Computed values

HSE06-D3(BJ)//r2SCAN+rVV10 run on amorphous Ta2O5 with 4.7 OH groups per square nanometer, reaction O-H* + AlCl3 → O-AlCl2* + HCl (first ligand exchange), in-plane supercell area 1.27 nm² (remark: not checked against measurements; one patch of a glass that a learned potential made; other bonds change too) finished: binding energy before reaction (negative if bound) = -3.02 eV
transition-state theory with Eckart tunneling on PBE0-D3(BJ)//ωB97X-D3(BJ) run on homogeneous gas reaction SiCl(CH3)3 + GeH2 → CH3Si(CH3)2GeH2Cl (bond insertion) (remark: the same calculation in ωB97M-V missed its lab check on rates; may be far slower at low pressure) finished: log₁₀ of the second-order rate constant (cm³ molecule⁻¹ s⁻¹) in the infinite-pressure limit at 100 °C = -15.0, log₁₀ of the second-order rate constant (cm³ molecule⁻¹ s⁻¹) in the infinite-pressure limit at 200 °C = -14.9, log₁₀ of the second-order rate constant (cm³ molecule⁻¹ s⁻¹) in the infinite-pressure limit at 300 °C = -14.7, log₁₀ of the second-order rate constant (cm³ molecule⁻¹ s⁻¹) in the infinite-pressure limit at 400 °C = -14.6
r2SCAN run on h-BN (P63/mmc), C on B's site next to a vacancy of B, at the measured lattice, charge 0, Cs symmetry, local vibrational mode: the only one, mainly a stretch of N-C (remark: may lie within the host's longitudinal optical band) finished: ω_harm = 1568 1/cm
HSE06 run on H interstitial in amorphous In-Sn-Zn-O (In:Sn:Zn = 4:1:1), realization no. 4 of the 150-atom cell, electron chemical potential at the CBM, atomic reference ½H2 (remark: a learned potential made the glass; the activation energy is too high, to judge by measurements on In-Ga-Zn oxides) finished: formation energy of the most stable site plus percolation barrier for migration, charge +1 = -0.19 eV
PBEsol on HSE06 geometries run on HfO2 (Pca21, #29), zirconium-titanium pair (ZrHf–TiHf), charge +1, spin 1/2, about C1 symmetry, nucleus: Zr with 7 O at 2.01 to 2.51 Å, part of the defect, 4.68 Å from the atom with the most spin (remark: hardly checked against measurements for such a metal; a lower, rearranged state exists; the isotropic part is numerically unsure by about 3 MHz; the electron may be partly the host's own; the isotropic part lacks core polarization) finished: ⁹¹Zr isotropic hyperfine coupling constant = 0.58 MHz
r2SCAN+rVV10 run on initially bare hexagonal La2O3(0001), after replacing 0.8 O per nm² by 2 Br each, 1.20 nm² cell finished: VBM of the upper half of the slab vs. vacuum = -6.44 eV, E_CBM − E_vac for the slab's top half = -2.25 eV
a mean-field microkinetic model on optB88-vdW//rev-vdW-DF2 (worse than guessing on published processes) run on thermal ALD of Ti5Si3 on Si/Ti-terminated Ti5Si3(0001) from Ti(N(CH3)2)2Cl2, then SiH4, then H2, doses: 10 Pa for 2 s then 100 Pa for 10 s then 100 Pa for 10 s, with 5 s purges (remark: this model missed its lab check; growth from the precursor alone may be false; the model has no sink for the precursor's carbon, so any that stays limits growth; no growth of Ti5Si3, with solid TiC favoured; that may be false, as this functional puts deposition too far uphill) finished: net per-cycle Si growth at 100 °C = 0.00 atoms/nm², net per-cycle Ti growth at 100 °C = 0.00 atoms/nm²
HSE06 on r2SCAN geometries run on amorphous In-Ga mixed oxide with a molar In-to-Ga ratio of 3:1, O atom (bonded to 3 In and 1 Ga; 3.82 Å from the defect) at interstitial H (charge +1; as a hydroxyl; nearest metals Ga at 2.5 Å, In at 2.5 Å, Ga at 2.7 Å, In at 2.7 Å and Ga at 3.0 Å) (remark: such values missed their lab check; a learned potential made the glass; includes a lasting rearrangement of the glass) finished: ¹⁷O QCC (C_Q) = -3.12 MHz
transition-state theory on r2SCAN+rVV10 run on fluorinated β-Ga2O3(010) with 11.6 F/nm², ligand transfer F* + SiF3Cl → Cl* + SiF4, which hands Cl to a top Ga atom (originally bonded to 3 F and 2 O), 1.37 nm² slab cell (remark: this method missed its lab check on barriers; the barrier may be largely the molecule's release from another site; the surface is metastable, as it has a lower form) finished: log10 of the gas-surface reaction rate per open site in s⁻¹ at 1 Torr and 250 °C, gas phase as the initial state = 3.8, log10 of the gas-surface reaction rate per open site in s⁻¹ at 1 Torr and 350 °C, gas phase as the initial state = 3.2, common logarithm of the elementary-step rate constant in s⁻¹ at 150 °C, referenced to the adsorbed state = 7.1, common logarithm of the elementary-step rate constant in s⁻¹ at 250 °C, referenced to the adsorbed state = 8.2, common logarithm of the elementary-step rate constant in s⁻¹ at 350 °C, referenced to the adsorbed state = 8.9
r2SCAN on r2SCAN+rVV10 geometries run on clean Cu(100) surface, surface Cu atom (bonded to 8 Cu, and to C of the adsorbate; 0.1 Å above the adsorbate-free surface's top heavy atom; one of 2 alike) beside the adsorbed product of the step ZnEt2 → ZnEt* + Et*, surface coverage 0.99 nm⁻² (remark: the product may have lower forms) finished: ground-state QTAIM charge of Cu = 0.15 e, Bader charge on Cu in the core-hole state, including the charge of the hole = 0.64 e
r2SCAN+rVV10 run on α-cristobalite SiO2(101) with 4.9 single silanols per nm², reaction O-WF5* + H2Se → O-WF4(SeH)* + HF (co-reactant's ligand exchange; following O-H* + WF6 → O-WF5* + HF; the grafted W is bonded to one O of the surface), 1.63 nm² cell (remark: this method missed its lab check on barriers; a higher saddle may lie on the way) finished: forward barrier from the adsorbed state = 0.89 eV, transition-state energy relative to the separated reactants = 0.48 eV, reverse barrier height measured from the adsorbed product state = 0.37 eV, overall activation energy (maximum energy increase from any state to any later state, including desorption) = 1.08 eV
r2SCAN run on amorphous In-Ga-Zn-O (In:Ga:Zn = 10:1:1), O atom (bonded to 2 In and 1 Ga; 3.33 Å from the defect) at an O vacancy (charge 0; the missing O was bonded to 2 In and 1 Ga; nearest metals In at 1.7 Å, Ga at 1.8 Å, In at 2.6 Å, Zn at 3.7 Å and Ga at 3.8 Å) (remark: such values missed their lab check; a learned potential made the glass) finished: ¹⁷O QCC (C_Q) = 4.88 MHz, quadrupole asymmetry parameter η = 0.59
HSE06 band edges on the r2SCAN+rVV10 line-up run on short-circuited SrVO3(001)/HfO2(001)/SrVO3(001) capacitor with a polar Pca2_1 film and VO2-terminated electrodes, film of 8 cation planes, cubic perovskite SrVO3 strained to match the film, sharp interfaces with a single domain, polarization referenced to cubic fluorite (remark: this method missed its lab check; the electrode is strained by up to 7.2%; an electrode reconstructed; sensitive to spin) finished: n-type SBH (polarization away from the interface) = 2.82 eV, Schottky barrier for electrons ΦBn (P toward the contact) = 3.67 eV, EF − EV at the interface that the polarisation points away from = 3.36 eV, Φp (P pointing toward the interface) = 2.50 eV
optB88-vdW//rev-vdW-DF2 run on the reaction MoO2I2* + H* → MoO2I* + HI* on Mo(321) precovered with 10.8 H per nm², 1.11 nm² cell (remark: the same calculation in rev-vdW-DF2 missed its lab check on clean surfaces' barriers; the layer rearranges into a higher form than its reference, and a lower one may exist; the path's real top is probably higher; only an estimate, as no saddle converged; the clean surface's value is doubtful) finished: TS energy shift, covered minus clean surface, gas-referenced = 2.41 eV
RPBE on r2SCAN+rVV10 geometries run on (0001)-oriented wurtzite Zn0.67Mg0.33O between short-circuited silicon-terminated CoSi2(111) electrodes, 8 cation planes thick, ordered alloy with zigzag chains of the rarer cation, fluorite-type CoSi2 strained to fit the film, single domain (remark: the same calculation in r2SCAN+rVV10 missed its lab check; an electrode reconstructed; an interface reacted; a band edge is near the Fermi level in r2SCAN+rVV10, so carriers may spill into the film; includes any change in the interface's bonding) finished: switching-induced shift of the electron injection barrier (P away from minus toward the electrode) = -0.37 eV
HSE06 run on a Ge dangling bond (backed by two Si and one Ge) near the interface of SiO2 on relaxed Si0.5Ge0.5(001), 1.4 Å into the Si0.5Ge0.5 from interface 1, total charge 0, reaction: Ge• + HF → Ge-F + H (remark: one path at one site in one model; not checked against measurements) finished: reaction energy referenced to isolated reactants, with the products fully separated = 1.43 eV